PBEsol run on CaGeTe2 (P1, No. 1) finished: mean atomic volume = 29.4 Å³/atom
rVV10 run on F (P63/m, No. 176) (remark: without LO-TO splitting) finished: top zone-centre optical mode = 950 1/cm
PBEsol run on YInGa2N4 (I-4, No. 82), -1.2% biaxial strain in the (001) plane finished: mean atomic volume = 13.7 Å³/atom
PBEsol run on Na2ScGaS4 (I-4, No. 82) finished: bulk elastic modulus = 28 GPa